At the transition-state theory on HSE06-D3(BJ)//r2SCAN+rVV10 level, the reaction O-[C3H9Si]* + Cu(hfac)2 → O-Cu(hfac)* + [C3H9Si]hfac (Cu(hfac)2 = bis(hexafluoroacetylacetonato)copper) at a full inhibitor layer of (dimethylamino)trimethylsilane (bound by SiMe3(NMe2) + H* → SiC3H9* + C2H7N; 2.8 per nm²), less one molecule per cell, on a-SiO₂ with an OH site density of 4.1 sites/nm² (supercell area 1.45 nm², p_gas = 10 Pa) (remark: not checked against measurements; from a constrained structure, not a true saddle; one patch of a glass that a learned potential made; the slab has a lower form; with estimated vibrations) shows a log10 of the site-normalized net reaction rate in s⁻¹ at 150 °C, with competing channels neglected of -21.4, a log10 of the site-normalized net reaction rate in s⁻¹ at 250 °C, with competing channels neglected of -17.8 and a log10 of the site-normalized net reaction rate in s⁻¹ at 350 °C, with competing channels neglected of -15.3.

At the transition-state theory on optB88-vdW//r2SCAN+rVV10 level, the reaction [C3H2N2]H* + Hf(NMe2)4 → [C3H2N2]Hf(NMe2)3* + HNMe2 (Hf(NMe2)4 = tetrakis(dimethylamido)hafnium) at a full inhibitor layer of imidazole (bound by imidazole → C3H3N2* + ½ H2; 6.1 per nm²), less one molecule per cell, on W (110), bare (supercell area 1.48 nm², p_gas = 10 Pa) (remark: not checked against measurements; with estimated vibrations) shows an Arrhenius Ea of the reaction from the adsorbed state at 250 °C of 1.24 eV, a log10 of the surface reaction rate constant relative to the adsorbed state, k in s⁻¹, T = 250 °C of -3.5, a log10 of the backward rate constant (s⁻¹) at 250 °C of 9.2 and a log10 of the reactive sticking probability at 250 °C of -11.3.

At the r2SCAN+rVV10 level, trimethylgallium adsorbed on a full inhibitor layer of (dimethylamino)trimethylsilane (bound by SiMe3(NMe2) + H* → SiC3H9* + C2H7N; 2.5 per nm²) on a-HfO₂ with an OH site density of 6.7 sites/nm² (simulation cell cross-section 1.19 nm²) (remark: not checked against measurements; one patch of a glass that a learned potential made) shows an E_ads of the molecule (negative = bound) of -0.80 eV.

According to transition-state theory on optB88-vdW//r2SCAN+rVV10, the reaction [C4H9S]* + HfI4 → I* + [C4H9S]HfI3 at a full inhibitor layer of butanethiol (bound by BuSH → C4H9S* + ½ H2; 6.1 per nm²), less one molecule per cell, on Cu (111), bare (supercell area 1.48 nm², p_gas = 10 Pa) (remark: not checked against measurements; from a constrained structure, not a true saddle; the separated products may be too high; with estimated vibrations) has a log10 of the site-normalized net reaction rate in s⁻¹ at 150 °C, with competing channels neglected of -12.8, a log10 of the site-normalized net reaction rate in s⁻¹ at 250 °C, with competing channels neglected of -10.6 and a log10 of the site-normalized net reaction rate in s⁻¹ at 350 °C, with competing channels neglected of -9.1.

According to r2SCAN+rVV10, the reaction ZrCp(NMe2)3 → Zr(C5H5)(NMe2)2* + NMe2* (ZrCp(NMe2)3 = (cyclopentadienyl)tris(dimethylamido)zirconium) on clean TiN(100) (simulation cell cross-section 1.16 nm²) (remark: a structure isn't fully relaxed; crowded by its periodic images) has a Bader charge of the reacting Ti atom at the transition state of 1.89 e, a Bader charge of the reacting Zr atom at the transition state of 1.95 e and a Bader charge of the reacting N atom at the transition state of -1.19 e.

According to transition-state theory on r2SCAN+rVV10, the reaction Al(iBu)3 → Al(iBu)2* + iBu* (Al(iBu)3 = triisobutylaluminium) at a full inhibitor layer of butanethiol (bound by BuSH → C4H9S* + ½ H2; 5.7 per nm²), less one molecule per cell, on bare Ru(0001) (1.57 nm² cell, gas at 10 Pa) (remark: not checked against measurements; from a constrained structure, not a true saddle; with estimated vibrations) has a log10 A (s⁻¹), reaction from the adsorbed state, 250 °C of 13.0 and a log10 of the surface reaction rate constant relative to the adsorbed state, k in s⁻¹, T = 250 °C of -23.6.